First-principles data

formula & symmetry & theory & result \\
\hline
BaZrH$_2$Cl$_8$ & P-1, no. 2 & r²SCAN+rVV10 & average volume per atom 26.1 Å³/atom \\
C$_{10}$H$_{11}$NO$_2$S & P-1, no. 2 & r²SCAN+rVV10 & effective electron mass at 27° to the [1−1−1] direction 1.7 m0; CB effective mass m$_e$* at 11° from the a* direction 2.1 m0; effective electron mass at 4° to the [01−1] direction 6.0 m0 \\
Ba$_3$In$_2$O$_5$Cl$_2$ & I4/mmm, no. 139 & r2SCAN & shear modulus 36.0 GPa; modulus of elasticity 92.7 GPa; Poisson ratio 0.29; density ρ 5.79 g cm⁻³; K 68.4 GPa; universal anisotropy 0.86 \\
Ac6CmO12 & R-3 & r2SCAN & formation energy per atom -3.35 eV atom⁻¹ \\
Li$_3$Mg$_2$RhO$_6$ & C2/m, no. 12 & r2SCAN & main component V$_{zz}$ of the EFG tensor at Mg 0.23 ×10²¹ V/m²; Mg quadrupolar asymmetry parameter η$_Q$ 0.09; Mg quadrupolar coupling constant C$_Q$ (absolute value) 1.11 MHz; Mg NQR frequency ν$_{NQR}$ (highest line) 0.331 MHz; main component V$_{zz}$ of the EFG tensor at Rh 12.0 ×10²¹ V/m²; Rh quadrupolar asymmetry parameter η$_Q$ 0.02 \\
TiP2O7 & P21 & HSE06 & calculated band gap E$_g$ 4.64 eV \\
ordered Rb$_3$As$_{0.5}$P$_{0.5}$ & P-6m2, no. 187 & r²SCAN+rVV10 & electron band mass 0.16 m0 \\
Na$_2$CdF$_4$ & Pbam, no. 55 & r2SCAN & energy above hull (E$_{hull}$) 15 meV atom⁻¹; cohesive energy of the solid 3.70 eV atom⁻¹; density ρ 4.14 g cm⁻³ \\